HfNb₃O₈ (Immm, No. 71), at 6 GPa by r²SCAN => lattice constant a 6.010 Å, lattice constant b 6.763 Å, lattice constant c 6.912 Å, density 6.918 g/cm³, mean distance to the nearest neighbour 2.004 Å, shortest distance from Hf to its first shell of neighbours 2.076 Å
Fe₂MnNi₂ (P4/mmm, No. 123) by PBE (remark: doubtful) => volume 11.2 Å³ per atom